At the r2SCAN level, KBa11Ti9V3N24 in Cmm2 shows a ΔEf of -1.41 eV atom⁻¹. According to r2SCAN, LaCuZrN2 in P-1 has a ΔEf of -1.34 eV atom⁻¹. According to PBEsol, RuIrSn6 in No. 85 has a ΔEf of -0.19 eV atom⁻¹. According to HSE06, La5Ge8 in No. 43 has a ΔEf of -0.88 eV atom⁻¹. At the r²SCAN+rVV10 level, Cu2TaO4 in No. 9 shows a ΔEf of -1.83 eV atom⁻¹. At the r2SCAN level, Ga3AlO3 in No. 12 shows a ΔEf of -1.88 eV atom⁻¹. At the r²SCAN+rVV10 level, Mg5CrAs4 in No. 164 shows a ΔEf of -0.63 eV atom⁻¹. According to r2SCAN, Tb2Pt3Cr3Te6 in No. 164 has a ΔEf of -0.40 eV atom⁻¹. According to r2SCAN, Cu2Be2GeO5 in No. 36 has a ΔEf of -1.65 eV atom⁻¹. At the r2SCAN level, MgAl3GeN5 in No. 31 shows a ΔEf of -1.26 eV atom⁻¹. According to r2SCAN, PdGa2O3 in No. 10 has a ΔEf of -1.66 eV atom⁻¹. According to r²SCAN+rVV10, Co3Ag3Sb4 in No. 11 has a ΔEf of 0.02 eV atom⁻¹.